Calculated properties

Formula  Symmetry  System  Functional  Remark  Quadrupole coupling constant e²qQ/h of ⁷⁵As [MHz]  η$_{Q}$  net unpaired spin inside the atomic Voronoi polyhedron [electrons]  Local s-channel spin population (PAW-sphere projection) [electrons]  p-projected spin magnetization within the atom's PAW sphere [electrons]  N$_{d}$↑ − N$_{d}$↓ in the atom's PAW sphere [electrons]
zinc-blende gallium monoarsenide  F$\bar{4}$3m, #216  substitutional Sn impurity at the Ga site neighboring an As-site vacancy (Sn$_{\mathrm{Ga}}$–V$_{\mathrm{As}}$), charge +1, spin 1/2, about Cs symmetry, nucleus: As with 3 Ga at 2.44 to 2.46 Å and 1 Sn at 2.73 Å, 5.99 Å from the atom with the most spin  HSE06  this charge is never the stable one  23.1  0.72  0.081  0.011  0.036  0.001